Calculated properties

Compound & Space group & Functional & ΔHf [eV per atom] \\
\hline
rhombohedral ScIn2AlO6 & R3, No. 146 & PBEsol & -2.48 \\